ωB97M-V without VV10//ωB97X-D3(BJ) predicts that gaseous TaCl5(NHMe2) (name: pentachloro(dimethylamine)tantalum) has a dipole moment of 4.87 D.
ωB97M-V without VV10//ωB97X-D3(BJ) gives gaseous BOCl (name: chlorooxoboron) a dipole moment of 2.81 D.
ωB97M-V without VV10//ωB97X-D3(BJ) predicts that gaseous Ti(vinyl)Cl3 (name: trichloro(vinyl)titanium) has a dipole moment of 2.08 D.
ωB97M-V without VV10//ωB97X-D3(BJ) gives gaseous GeCl(OH) (name: chloro(hydroxo)germanium) a dipole moment of 0.98 D.
scalar-relativistic r2SCAN predicts that a single gas-phase pair of neutral Li and Cd atoms (lowest electronic state found, positive if the Cd end is positive) has a permanent dipole moment (PDM) at R = 0.8 Å of -4.03 D, a permanent dipole moment (PDM) at R = 0.9 Å of -3.51 D, a permanent dipole moment (PDM) at R = 1 Å of -2.98 D, a permanent dipole moment (PDM) at R = 1.1 Å of -2.70 D, a permanent dipole moment (PDM) at R = 1.2 Å of -2.56 D and a permanent dipole moment (PDM) at R = 1.3 Å of -2.49 D.
ωB97M-V without VV10//ωB97X-D3(BJ) predicts that gaseous WOCl4(AsH3) (name: (arsine)tetrachlorooxotungsten) has a dipole moment of 3.46 D.
scalar-relativistic r2SCAN gives a single gas-phase pair of neutral Ne and Ti atoms (lowest electronic state found, positive if the Ti end is positive) a permanent dipole moment (PDM) at R = 2.6 Å of -0.83 D and a permanent dipole moment (PDM) at R = 2.8 Å of -0.60 D.
ωB97M-V without VV10//ωB97X-D3(BJ) gives gaseous Zr(OMe) (name: methoxozirconium) a dipole moment of 1.23 D.